Calculated properties

Formula & System & Method & Remark & log10 uptake-rate ratio, W(110) over Si3N4, at 150 °C (lower bound) & log10 uptake-rate ratio, W(110) over Si3N4, at 250 °C (lower bound) & log10 uptake-rate ratio, W(110) over Si3N4, at 350 °C (lower bound) & Maximum log10 ratio of uptake rates, W(110) over Si3N4, at 150 °C (upper bound) & Maximum log10 ratio of uptake rates, W(110) over Si3N4, at 250 °C (upper bound) & Maximum log10 ratio of uptake rates, W(110) over Si3N4, at 350 °C (upper bound) \\
\hline
bare W(110) versus amorphous Si3N4 with 4.3 NH2 and 4.3 NH per nm² & initial uptake of trichloro(cyclopentadienyl)hafnium after the inhibitor acetic acid (100 Pa; a layer with a one-molecule gap in each cell wherever it stays), precursor at 10 Pa & transition-state theory on r²SCAN+rVV10 (no better than guessing on published processes) & this method missed its lab check on sticking probabilities; first steps on ideal surfaces, not a film's selectivity; one patch of a glass that a learned potential made; the limits are for a further step that takes 1 s or no time; the slab has a lower form; this approach missed its lab check on selectivity; uptake on Si3N4 may be too low; uptake on W(110) is rough & -34.4 & -21.4 & -19.8 & -17.1 & -13.6 & -11.2 \\